## reaction Al(CH3CH(CH2)CH3)2* → Al(CH3CH(CH2)CH3)* + CH3CH(CH2)CH3* on Al-terminated Al3Ta(110)
harmonic transition-state theory on optB88-vdW//rev-vdW-DF2 results
remark: the same calculation in rev-vdW-DF2 missed its lab check on barriers; only an estimate, as no saddle converged
base-10 logarithm of the forward reaction rate constant in s⁻¹ at 200 °C: 9.9
base-10 logarithm of the forward reaction rate constant in s⁻¹ at 300 °C: 10.4
base-10 logarithm of the forward reaction rate constant in s⁻¹ at 400 °C: 10.7
log10 of the reverse reaction rate per site in s⁻¹ at unit coverages and 300 °C: 12.2

## gas-phase reaction CrCp2 → CrCp + Cp
a collision-limit estimate on ωB97M(2)//PBE0-D3(BJ) results
remark: not checked against measurements; far from the other functionals; a ground state's spin is unsure
log10 of an upper bound on the high-pressure rate constant in s⁻¹ at 200 °C: -29.6
log10 of an upper bound on the high-pressure rate constant in s⁻¹ at 300 °C: -20.8
log10 of an upper bound on the high-pressure rate constant in s⁻¹ at 400 °C: -14.7

## reactant complex of the gas-phase abstraction Ir(EtCp)(chd) + CH3 → Ir(cyclo[C(CHCH3)CHCHCHCH])(chd) + CH4, doublet; chd: 1,3-cyclohexadiene
PW6B95-D3(BJ)//ωB97X-D3(BJ) results
remark: not checked against measurements
H(298 K) − ΣH(free reactants, 298 K): -5.2 kJ mol⁻¹

## decomposition of surface-bound SiF2CH3 to SiFCH3* and F* on Ru/Si-terminated CsCl-type RuSi (110)
rev-vdW-DF2 results
remark: not checked against measurements
Δ_rE for separately adsorbed species: 0.55 eV